DFT results

Li2InGaSe4 [I-42m] was studied in HSE06 (remark: doubtful: it relaxed to a cell whose proportions differ from the given one's by over 8%; without LO-TO splitting), where its ω$_{max}$(Γ) equals 422 cm-1.
C3H5AuClN [P21/m] was studied in r²SCAN+D3(BJ) (remark: without LO-TO splitting), where its ω$_{max}$(Γ) equals 3141 cm-1.
Within PET-OMAD-S (machine-learned potential), HgKRbSb [F-43m, cubic] (remark: without LO-TO splitting) is found to have an ω$_{max}$(Γ) of 121 cm-1.
Within rVV10, C$_{6}$H$_{16}$ClIN$_{2}$Zn [C2/c, monoclinic] (1 GPa) (remark: without LO-TO splitting) is found to have an ω$_{max}$(Γ) of 3080 cm-1.
Within PBEsol, ordered Cs$_{2}$SrCl$_{2}$I$_{0.5}$Br$_{1.5}$ [Amm2, orthorhombic] (remark: without LO-TO splitting) is found to have an ω$_{max}$(Γ) of 262 cm-1.
Ni$_{3}$CoFe [R3m, rhombohedral] was studied in MEAM (force field) (remark: without LO-TO splitting), where its ω$_{max}$(Γ) equals 291 cm-1.
Within PBEsol, Cs2ZnI4 [P21/m] (remark: without LO-TO splitting) is found to have an ω$_{max}$(Γ) of 183 cm-1.
Ca4BiS2Cl [I4/mmm] was studied in PBEsol (remark: without LO-TO splitting), where its ω$_{max}$(Γ) equals 256 cm-1.
CdAg$_{2}$S$_{2}$ [P2$_{1}$/c, monoclinic] was studied in PET-OMAD-S (machine-learned potential) (remark: without LO-TO splitting), where its ω$_{max}$(Γ) equals 323 cm-1.
Within PET-OMat-S (machine-learned potential), CoFe$_{8}$ [I4/mmm, tetragonal] (remark: without LO-TO splitting) is found to have an ω$_{max}$(Γ) of 298 cm-1.
CrMgRbF$_{6}$ [P312, trigonal] was studied in PET-OMat-S (machine-learned potential) (remark: without LO-TO splitting), where its ω$_{max}$(Γ) equals 523 cm-1.
NiRu$_{3}$ [P4/mmm, tetragonal] was studied in PET-OMat-S (machine-learned potential) (remark: without LO-TO splitting), where its ω$_{max}$(Γ) equals 233 cm-1.